We ran r2SCAN on InPt6Pd2 (Imm2) and found that its volume is 15.6 Å³/atom.
We ran r2SCAN on BiSbGeO5 (Cm) and found that its volume is 14.5 Å³/atom.
We ran PET-OMat-S (machine-learned potential) on V5MnRu6 (Cmmm) (remark: not the ground state) and found that its volume is 13.6 Å³/atom.
We ran PET-OMat-S (machine-learned potential) on Al3Pd2Co (P4/mmm) and found that its volume is 13.6 Å³/atom.
When CuSc3 (Immm) is calculated with PBEsol, the volume is 20.0 Å³/atom.
When Mg6Pd2AlGa (Pmm2) is calculated with PBEsol, the volume is 18.9 Å³/atom.
When RhCa2 (I4/mcm) is calculated with PET-OMat-S (machine-learned potential), the volume is 26.1 Å³/atom.
When Al5V4 (I4/mmm) is calculated with r2SCAN, the volume is 14.2 Å³/atom.
When Cu2RbI3 (Pnma) is calculated with HSE06, the volume is 36.2 Å³/atom.
We ran PBEsol on Y6As2P3Bi (C2) and found that its volume is 23.9 Å³/atom.
When Ga2Rh3S2 (R-3m) is calculated with r2SCAN, the volume is 15.9 Å³/atom.
We ran PBEsol on BaLa2SnO6 (P21/c) and found that its volume is 16.0 Å³/atom.